Computed values

When an N atom (in C16H41N4Nb; bonded to C and Nb) of reacted Nb(NtBu)(NEt2)3 (turned into C16H41N4Nb (with H2 from the slab, on O)) on α-cristobalite SiO2(101) with 4.9 single silanols per nm² (coverage 0.61 per nm²) is calculated with r²SCAN ΔSCF on r²SCAN+rVV10 geometries (remark: its lab check passed, but had no case like this; other products may be lower), the N 1s core-electron binding energy (CEBE) from the adsorbate-free substrate's vacuum level on a scale anchored to one measured line is 403.07 eV.

We ran HSE06 ΔSCF on r²SCAN+rVV10 geometries on a Si atom (in C2H8NSi; bonded to 2 H and N, and to O of the surface) of reacted SiH3(NMe2) (split into C2H8NSi (on O and Zn) and H (on Ga)) on pristine am-InGaZnO4 surface (coverage 0.86 per nm²) (remark: its lab check passed, but had no case like this; one small patch, and a learned potential made the glass; other products may be lower) and found that its Si 2p3/2 core-electron binding energy (CEBE) from the adsorbate-free substrate's vacuum level on a scale anchored to one measured line is 107.60 eV.